Computed values

Formula & Symmetry & Method & Lowest q = 0 optical phonon frequency ν_opt (minus sign if imaginary) [1/cm] \\
\hline
Zr₂TiNb₂N₅ & I4mm, #107 & SevenNet-0 (machine-learned potential) & 74.42 \\
BaMoFeP₂ & I4̄m2, #119 & SevenNet-l3i5 (machine-learned potential) & 72.17 \\
Ba₂SrAu₆ & P6/mmm, #191 & PET-OMAD-S (machine-learned potential) & 35.76 \\
Au8Sn & I4/mmm & PET-OMat-S (machine-learned potential) & 34.55 \\
ordered Ta₀.₅Nb₀.₅C & P4/nmm, #129 & MACE-MPA-0 (machine-learned potential) & 105.1 \\
BaSrAg2Zn2 & P-3m1 & GGA-PBEsol & 62.85 \\
ordered Mg₀.₂₅Zn₀.₇₅Se₀.₇₅Te₀.₂₅ & R3m, #160 & PET-MAD-S 1.6 (machine-learned potential) & 36.78 \\
BaOsFeO₆ & P312, #149 & CHGNet 0.3.0 (machine-learned potential) & 65.02 \\